## Mg₂Ti₃O₈ [C2/m]
r2SCANh results
total (electronic + ionic) dielectric constant: 50.7

## Bi₂FeGaO₆ [Pc]
r2SCAN+U, with HSE06's ε∞ results
total (electronic + ionic) dielectric constant: 40.4